DFT results

monoclinic AcLaSe4Tl2 (P2/m) / HSE / shear modulus (Hill average) 19.25 GPa / Young's modulus (Hill average) 48.86 GPa / Poisson's ratio (Hill average) 0.269 / longitudinal speed of sound in a polycrystal 3.007 km/s / transverse speed of sound in a polycrystal 1.690 km/s / elastic Debye temperature 173.5 K
orthorhombic Au3CoCu4Ru (Imm2) / PET-OMat-S (machine-learned potential) / shear modulus (Hill average) 40.40 GPa / Young's modulus (Hill average) 111.1 GPa / highest zone-centre vibration of the computed cell 230.4 cm⁻¹ / Poisson's ratio (Hill average) 0.375 / longitudinal speed of sound in a polycrystal 3.942 km/s / transverse speed of sound in a polycrystal 1.761 km/s
rhombohedral BaO8Se2Sr (R-3) / SevenNet-0 (machine-learned potential) / shear modulus (Hill average) 15.48 GPa / Young's modulus (Hill average) 40.91 GPa / elastic constant C11 62.15 GPa / elastic constant C12 35.37 GPa / elastic constant C13 28.99 GPa / elastic constant C33 42.85 GPa
monoclinic GaInLa3Pt3Sn (Pm) / MACE-MPA-0 (machine-learned potential) / shear modulus (Hill average) 36.40 GPa / Young's modulus (Hill average) 95.97 GPa / highest zone-centre vibration of the computed cell 154.0 cm⁻¹ / energy of mixing from La3Pt3InSn2 and La3Pt3InGa2 in the Amm2 structure 0.555 meV/atom / Poisson's ratio (Hill average) 0.318 / longitudinal speed of sound in a polycrystal 3.654 km/s
orthorhombic Co3Ir3Mn3Pb2Si (Imm2) / MACE-MPA-0 (machine-learned potential) (remark: doubtful: it relaxed to a cell whose proportions differ from the given one's by over 8%) / shear modulus (Hill average) 52.68 GPa / Young's modulus (Hill average) 143.6 GPa / highest zone-centre vibration of the computed cell 335.1 cm⁻¹ / energy of mixing from MnIrCoPb and MnIrCoSi in the F-43m structure -16.51 meV/atom / Poisson's ratio (Hill average) 0.363 / longitudinal speed of sound in a polycrystal 4.378 km/s
orthorhombic CdHg3SSe3 (Amm2) / r²SCAN / shear modulus (Hill average) 13.91 GPa / Young's modulus (Hill average) 38.33 GPa / energy of mixing from Cd4SSe3 and Hg4SSe3 in the Amm2 structure -1.320 meV/atom / Poisson's ratio (Hill average) 0.378 / longitudinal speed of sound in a polycrystal 3.151 km/s / transverse speed of sound in a polycrystal 1.396 km/s
orthorhombic Co6FeMn5 (Cmmm) / MEAM (force field) / shear modulus (Hill average) 41.08 GPa / Young's modulus (Hill average) 114.7 GPa / Poisson's ratio (Hill average) 0.396 / longitudinal speed of sound in a polycrystal 5.352 km/s / transverse speed of sound in a polycrystal 2.225 km/s / elastic Debye temperature 332.9 K
CaMg3C6 (Pm) / Hartree-Fock / shear modulus (Hill average) 39.82 GPa / Young's modulus (Hill average) 102.9 GPa / highest zone-centre vibration of the computed cell 1783 cm⁻¹ / energy of mixing from Mg2C3 and Ca2C3 in the Pnnm structure 36.08 meV/atom / Poisson's ratio (Hill average) 0.292 / longitudinal speed of sound in a polycrystal 7.949 km/s
Ca2SnTe3 (Immm) / GGA-PBEsol / shear modulus (Hill average) 24.24 GPa / Young's modulus (Hill average) 61.08 GPa / Poisson's ratio (Hill average) 0.260 / longitudinal speed of sound in a polycrystal 3.821 km/s / transverse speed of sound in a polycrystal 2.176 km/s
monoclinic GaS (C2/m) / MACE-MPA-0+D3(BJ) (machine-learned potential) / shear modulus (Hill average) 25.02 GPa / Young's modulus (Hill average) 61.35 GPa / Poisson's ratio (Hill average) 0.226
trigonal IrNi7Pt4 (P-3m1) / MACE-MPA-0 (machine-learned potential) / shear modulus (Hill average) 97.44 GPa / Young's modulus (Hill average) 256.3 GPa / elastic constant C11 395.3 GPa / elastic constant C12 179.7 GPa / elastic constant C13 144.6 GPa / elastic constant C33 361.3 GPa
BaSnCuSe3 (P21/m) / MACE-MPA-0 (machine-learned potential) / shear modulus (Hill average) 17.80 GPa / Young's modulus (Hill average) 44.95 GPa / Poisson's ratio (Hill average) 0.263 / longitudinal speed of sound in a polycrystal 3.192 km/s / transverse speed of sound in a polycrystal 1.810 km/s / elastic Debye temperature 196.5 K
orthorhombic O16Sn3TiZr4 (Pmm2) / rigid-ion Morse (force field) / shear modulus (Hill average) 114.7 GPa / Young's modulus (Hill average) 296.9 GPa / highest zone-centre vibration of the computed cell 952.1 cm⁻¹ / Poisson's ratio (Hill average) 0.294 / longitudinal speed of sound in a polycrystal 8.239 km/s / transverse speed of sound in a polycrystal 4.449 km/s
trigonal PtS8Sn3 (P-3m1) / PET-MAD-S 1.6+D3(BJ) (machine-learned potential) / shear modulus (Hill average) 26.05 GPa / Young's modulus (Hill average) 64.91 GPa / elastic constant C11 142.7 GPa / elastic constant C12 42.30 GPa / elastic constant C13 16.33 GPa / elastic constant C33 37.19 GPa
monoclinic Au10Co2In3Sn (Cm) / PET-OMat-S (machine-learned potential) / shear modulus (Hill average) 17.50 GPa / Young's modulus (Hill average) 49.58 GPa / highest zone-centre vibration of the computed cell 155.7 cm⁻¹ / Poisson's ratio (Hill average) 0.417 / longitudinal speed of sound in a polycrystal 2.899 km/s / transverse speed of sound in a polycrystal 1.095 km/s
Y4CoAg (C2/c) / MACE-MPA-0 (machine-learned potential) / shear modulus (Hill average) 13.98 GPa / Young's modulus (Hill average) 38.17 GPa / Poisson's ratio (Hill average) 0.365 / longitudinal speed of sound in a polycrystal 3.431 km/s / transverse speed of sound in a polycrystal 1.581 km/s / elastic Debye temperature 179.4 K
tetragonal BRh3Sn (I4/mcm) / PET-OMAD-S (machine-learned potential) / shear modulus (Hill average) 58.96 GPa / Young's modulus (Hill average) 161.7 GPa / elastic constant C11 290.6 GPa / elastic constant C12 170.4 GPa / elastic constant C13 159.0 GPa / elastic constant C33 330.9 GPa
Co8CuIrAl10 (P2/m) / SevenNet-l3i5 (machine-learned potential) / shear modulus (Hill average) 73.60 GPa / Young's modulus (Hill average) 194.7 GPa / highest zone-centre vibration of the computed cell 373.3 cm⁻¹ / energy of mixing from Co4CuAl5 and Co4IrAl5 in the R-3m structure -1.861 meV/atom / Poisson's ratio (Hill average) 0.323 / longitudinal speed of sound in a polycrystal 6.390 km/s
MnCo5Ga6 (Immm) / MACE-MPA-0 (machine-learned potential) / shear modulus (Hill average) 62.88 GPa / Young's modulus (Hill average) 165.7 GPa / Poisson's ratio (Hill average) 0.317 / longitudinal speed of sound in a polycrystal 5.203 km/s / transverse speed of sound in a polycrystal 2.691 km/s / elastic Debye temperature 389.2 K
orthorhombic NiPd2V4 (Cmmm) / MACE-MPA-0 (machine-learned potential) / shear modulus (Hill average) 72.15 GPa / Young's modulus (Hill average) 189.2 GPa / highest zone-centre vibration of the computed cell 346.3 cm⁻¹ / energy of mixing from V4Ni3 and V4Pd3 in the P6/mmm structure 9.69 meV/atom / Poisson's ratio (Hill average) 0.311 / longitudinal speed of sound in a polycrystal 5.666 km/s
Zr3Ni4Si4 (Immm) / PET-OMat-S (machine-learned potential) / shear modulus (Hill average) 100.5 GPa / Young's modulus (Hill average) 250.9 GPa / highest zone-centre vibration of the computed cell 390.7 cm⁻¹ / Poisson's ratio (Hill average) 0.248 / longitudinal speed of sound in a polycrystal 6.782 km/s / transverse speed of sound in a polycrystal 3.923 km/s
monoclinic Co2IrMoSi3Ti2 (Pm) / PET-OMat-S (machine-learned potential) / shear modulus (Hill average) 96.54 GPa / Young's modulus (Hill average) 250.3 GPa / highest zone-centre vibration of the computed cell 428.4 cm⁻¹ / energy of mixing from Ti2MoCo3Si3 and Ti2MoIr3Si3 in the Amm2 structure -3.932 meV/atom / Poisson's ratio (Hill average) 0.297 / longitudinal speed of sound in a polycrystal 6.437 km/s
orthorhombic GaRu8Si3V4 (Pmmm) / MACE-MPA-0 (machine-learned potential) / shear modulus (Hill average) 115.1 GPa / Young's modulus (Hill average) 302.1 GPa / highest zone-centre vibration of the computed cell 345.2 cm⁻¹ / energy of mixing from VRu2Ga and VRu2Si in the P42/mmc structure 1.970 meV/atom / Poisson's ratio (Hill average) 0.313 / longitudinal speed of sound in a polycrystal 6.783 km/s
monoclinic Ba6MgSr2 (Cm) / PET-MAD-S 1.6 (machine-learned potential) / shear modulus (Hill average) 5.22 GPa / Young's modulus (Hill average) 13.19 GPa / highest zone-centre vibration of the computed cell 116.9 cm⁻¹ / energy of mixing from Ba8Mg and Sr8Mg in the I4/mmm structure 2.199 meV/atom / Poisson's ratio (Hill average) 0.263 / longitudinal speed of sound in a polycrystal 2.195 km/s
RuPd7Pt (Imm2) / PET-OMat-S (machine-learned potential) / shear modulus (Hill average) 56.77 GPa / Young's modulus (Hill average) 152.8 GPa / highest zone-centre vibration of the computed cell 194.8 cm⁻¹ / energy of mixing from RuPt8 and RuPd8 in the I4/mmm structure -5.211 meV/atom / Poisson's ratio (Hill average) 0.345 / longitudinal speed of sound in a polycrystal 4.354 km/s
triclinic Ga3InPSb3 (P1) / PET-OMAD-S (machine-learned potential) / shear modulus (Hill average) 24.54 GPa / Young's modulus (Hill average) 63.37 GPa / Poisson's ratio (Hill average) 0.291 / Vickers hardness (empirical estimate) 3.705 GPa / longitudinal speed of sound in a polycrystal 3.924 km/s / transverse speed of sound in a polycrystal 2.129 km/s
orthorhombic GePdY2 (Amm2) / MACE-MPA-0 (machine-learned potential) / shear modulus (Hill average) 33.10 GPa / Young's modulus (Hill average) 86.65 GPa / Poisson's ratio (Hill average) 0.309 / longitudinal speed of sound in a polycrystal 4.326 km/s / transverse speed of sound in a polycrystal 2.274 km/s / elastic Debye temperature 265.6 K
rhombohedral AgCuF6 (R-3) / SevenNet-0+D3(BJ) (machine-learned potential) / shear modulus (Hill average) 11.23 GPa / Young's modulus (Hill average) 29.22 GPa / elastic constant C11 34.89 GPa / elastic constant C12 8.04 GPa / elastic constant C13 24.38 GPa / elastic constant C33 65.54 GPa
tetragonal O4PbZr (I41md) / MACE-MPA-0+D3(BJ) (machine-learned potential) / shear modulus (Hill average) 60.98 GPa / Young's modulus (Hill average) 161.8 GPa / elastic constant C11 312.4 GPa / elastic constant C12 6.94 GPa / elastic constant C13 124.9 GPa / elastic constant C33 281.7 GPa
hexagonal BaLaZn4 (P6/mmm) / PET-OMAD-S (machine-learned potential) / shear modulus (Hill average) 16.72 GPa / Young's modulus (Hill average) 44.16 GPa / elastic constant C11 82.05 GPa / elastic constant C12 32.88 GPa / elastic constant C13 21.06 GPa / elastic constant C33 61.76 GPa
trigonal Cd2Hg4S5Te (P3) / Stillinger-Weber (force field) / shear modulus (Hill average) 26.50 GPa / Young's modulus (Hill average) 69.49 GPa / elastic constant C11 98.05 GPa / elastic constant C12 44.08 GPa / elastic constant C13 40.78 GPa / elastic constant C33 104.3 GPa
orthorhombic Nb5Ni (Cmmm) / PET-OMat-S (machine-learned potential) / shear modulus (Hill average) 43.21 GPa / Young's modulus (Hill average) 119.9 GPa / Poisson's ratio (Hill average) 0.388 / longitudinal speed of sound in a polycrystal 5.274 km/s / transverse speed of sound in a polycrystal 2.260 km/s / elastic Debye temperature 295.0 K